Computed values

- Mg3Co2O7 [P2/c, #13]: r2SCAN magnetization M 0.00 μB per atom
- Hf3AlO [Cmcm, #63]: r2SCAN+rVV10 magnetization M 0.00 μB per atom
- Sr2Co3O8 [R-3m]: r2SCAN (remark: the magnetic order is undecided) magnetization M 0.00 μB per atom
- CdGa2SnAs4 [I-42m, #121]: PBEsol magnetization M 0.00 μB per atom